rev-vdW-DF2 gives NiCp adsorbed on Al/Ni-terminated NiAl(110) a shortest Ni-Ni bond length at the adsorbate/surface interface of 2.39 Å, a d_min(Ni–Al), adsorbate Ni to surface Al of 2.45 Å, a maximum Ni-C bond length within the adsorbate of 2.12 Å and a r(C–C) within the adsorbate of 1.43 Å.

rev-vdW-DF2 predicts that Ni(CH₃N(CH₃)CH₂C(CH₃)O)* on Ni(111) has a shortest Ni-Ni bond length at the adsorbate/surface interface of 2.34 Å, a longest carbon-carbon bond length in the adsorbate of 1.51 Å, a nickel–oxygen bond length in the adsorbate of 2.06 Å, a carbon–oxygen bond length in the adsorbate of 1.24 Å, a nickel–nitrogen bond length in the adsorbate of 2.08 Å and a carbon–nitrogen bond length in the adsorbate of 1.48 Å.